Computed values

- beryllium selenide (110) [F-43m]/aluminum nitride (10-10) [P6_3mc], fit 2: r2SCAN+rVV10 with HSE06 band edges VBO (BeSe relative to AlN) 1.51 eV, CBO (BeSe relative to AlN) -0.794 eV
- P63/mmc BN(0001) on Fd-3m Si(110), fit 3: r2SCAN+rVV10 work of separation per unit area 0.257 J m-2, smallest cross-interface atomic separation 3.36 Å, interface dipole (ID) -0.458 eV
- La2ZnNiO6 (R-3): r2SCAN+U volume 11.5 Å³/atom
- neodymium oxytelluride (101) [I4/mmm]/gadolinium oxide (110) [Ia-3]: r2SCAN+rVV10 with HSE06 band edges (remark: 4f levels left out) VBO (Nd2O2Te relative to Gd2O3) 2.53 eV, CBO (Nd2O2Te relative to Gd2O3) -0.686 eV
- R-3 ZnTiO3(0001) on R-3m KNdTe2(0001), fit 2: r2SCAN+rVV10 with HSE06 band edges (remark: 4f levels left out) VBO (ZnTiO3 relative to KNdTe2) -3.50 eV, CBO (ZnTiO3 relative to KNdTe2) -0.325 eV
- Mg(OH)2 on SnSe2: r2SCAN+rVV10 with HSE06 band edges (remark: unreliable, as it has next to no gap) CBO (Mg(OH)2 relative to SnSe2) 3.70 eV
- In(101) on ZrO2(001) (baddeleyite structure): r2SCAN+rVV10 interface spacing 2.21 Å
- Al3Sc(111) on Al-ended Nb2AlC(0001) (211 MAX structure): r2SCAN+rVV10 interface separation energy 2.59 J m-2, work of adhesion (capped at twice the metal surface energy) 2.59 J m-2, contact angle (CA) 43.6 deg, interface spacing 2.40 Å
- SrGeTeO6(0001) [P312]/zinc metatitanate (0001) [R-3]: r2SCAN+rVV10 work of separation per unit area 1.17 J m-2, smallest cross-interface atomic separation 1.95 Å, interface dipole (ID) -2.89 eV
- sodium oxide (110) [Fm-3m]/silver hexafluoroantimonate (110) [Ia-3]: r2SCAN+rVV10 with HSE06 band edges VBO (Na2O relative to AgSbF6) 1.96 eV, CBO (Na2O relative to AgSbF6) 2.22 eV
- germanium dioxide (01-11) [P3_121]/HgCdO2(11-1) [C2/m], fit 2: r2SCAN+rVV10 with HSE06 band edges VBO (GeO2 relative to HgCdO2) -3.10 eV, CBO (GeO2 relative to HgCdO2) 0.482 eV
- 1L-HfSSe/1L-W0.25Mo0.75Se2: r2SCAN+rVV10 with HSE06 band edges CBO (HfSSe relative to W0.25Mo0.75Se2) -1.00 eV